First-principles data

| Compound | System | Theory | Remark | Thermochemical reaction threshold ΔE(0 K) [eV] |
|---|---|---|---|---|
| pyridine⁺/TiCl₄⁻ ion-pair formation from gas-phase TiCl₄(py) by electron impact, e⁻ + TiCl₄(py) → TiCl₄⁻ + pyridine⁺ + e⁻ | py: pyridine | B2GP-PLYP-D3(BJ)//ωB97X-D3(BJ) | not checked against measurements | 7.22 |
| the gas-phase ion-pair formation e⁻ + V(NHMe)4 → V(NHMe)3⁻ + NHMe⁺ (rearranged) + e⁻ | - | B2GP-PLYP-D3(BJ)//ωB97X-D3(BJ) | not checked against measurements | 9.02 |
| the gas-phase dissociative electron attachment e⁻ + SiI(NMe2)2 → SiI(NMe2) + NMe2⁻ | - | CCSD(T)//ωB97X-D3(BJ) | not checked against measurements | 1.52 |
| ionizing collision of an electron with a free ReO₂F₃ molecule producing ReOF₃ + O⁺ + 2e | - | CCSD(T)//ωB97X-D3(BJ) | not checked against measurements; a large triples correction | 19.30 |
| gas-phase ion-pair formation e⁻ + CoCp(PF3) → CoCp⁺ + PF3⁻ + e⁻ | - | r2SCAN-D4//ωB97X-D3(BJ) | not checked against measurements | 9.20 |
| electron-attachment-induced fragmentation of vapor-phase CrOCl₄ into CrCl₄⁻ and neutral O | - | CCSD(T)//ωB97X-D3(BJ) | not checked against measurements; a large triples correction | -1.60 |
| gas-phase dissociative ionization e⁻ + BMe2(CH2Ph) → BMe(CH2Ph)⁺ (rearranged) + CH3 + 2 e⁻ | - | B2GP-PLYP-D3(BJ)//ωB97X-D3(BJ) | not checked against measurements | 9.97 |
| the gas-phase dissociative ionization e⁻ + MgCp(SiH3) → Mg(SiH3)⁺ + Cp + 2 e⁻ | - | B2GP-PLYP-D3(BJ)//ωB97X-D3(BJ) | not checked against measurements | 10.08 |